Q: What does HSE06 on r2SCAN geometries give for an O atom (bonded to 3 Ga; 2.85 Å from the defect) at interstitial H (charge -1; as H on metal; nearest metals Ga at 1.6 Å, Ga at 2.1 Å, In at 3.1 Å, Ga at 3.3 Å and Ga at 3.4 Å) in non-crystalline In–Ga–Zn oxide with [In]:[Ga]:[Zn] = 1:4:1 (remark: such values missed their lab check; a learned potential made the glass; usually not the lowest form at this charge; includes a lasting rearrangement of the glass)?
A: The ¹⁷O quadrupole coupling constant (C_Q) is 5.52 MHz.

Q: What does HSE06 on r2SCAN geometries give for an O atom (bonded to 2 In and 2 Zn; 2.54 Å from the defect) at two interstitial H from a split H2 (charge 0; as one H on metal and a hydroxyl; the metals nearest to either H are Zn at 1.7 Å, Zn at 1.8 Å, Zn at 2.2 Å, In at 2.6 Å and In at 2.8 Å) in non-crystalline In–Ga–Zn oxide with [In]:[Ga]:[Zn] = 2:1:3 (remark: such values missed their lab check; a learned potential made the glass)?
A: The ¹⁷O quadrupole coupling constant (C_Q) is 2.00 MHz.

Task: estimate the LAK on r2SCAN geometries result for an O atom (bonded to 2 In and 1 Ga; 2.78 Å from the defect) at an O vacancy with one H 2.7 Å away (charge -1; as H on metal; the missing O was bonded to 1 In and 2 Ga; the metals nearest to the vacant site are Ga at 0.8 Å, In at 2.3 Å, Ga at 2.8 Å, Ga at 3.2 Å and Ga at 3.5 Å) in amorphous In-Ga oxide (In:Ga = 1:2) (remark: such values missed their lab check; a learned potential made the glass; metals trap two of the electrons, and in HSE06 such forms are almost never as stable as charge +1).
Answer: ¹⁷O quadrupole coupling constant (C_Q) 5.59 MHz

Task: estimate the LAK on r2SCAN geometries result for an O atom (bonded to 2 In and 2 Zn; to 1 In and 3 Zn without the defect; 2.86 Å from the defect) at an O vacancy (charge 0; the missing O was bonded to 1 In and 3 Zn; nearest metals Zn at 1.3 Å, Zn at 1.5 Å, Zn at 2.1 Å, In at 2.6 Å and In at 3.4 Å) in amorphous indium zinc oxide with an atomic In:Zn ratio of 1:5 (remark: such values missed their lab check; a learned potential made the glass; includes a lasting rearrangement of the glass).
Answer: ¹⁷O quadrupole coupling constant (C_Q) 4.64 MHz